formula	case	theory	remark	lower limit of log10 r$_{uptake}$(Mo(110)) − log10 r$_{uptake}$(SiO$_2$) at 250 °C	upper limit of log10 of the uptake rate on Mo(110) over that on SiO$_2$ at 250 °C
bare Mo(110) versus amorphous SiO2 with 4.1 OH per nm²	initial uptake of triethylaluminium after the inhibitor (dimethylamino)trimethylsilane (100 Pa; a full layer wherever it stays), precursor at 10 Pa	transition-state theory on rev-vdW-DF2//r²SCAN+rVV10 (no better than guessing on published processes)	this method missed its lab check on sticking probabilities; first steps on ideal surfaces, not a film's selectivity; one patch of a glass that a learned potential made; the limits are for a further step that takes 1 s or no time; the slab has a lower form; this approach missed its lab check on selectivity; uptake on Mo(110) may be too high; uptake on SiO2 may be too high	18.3	19.3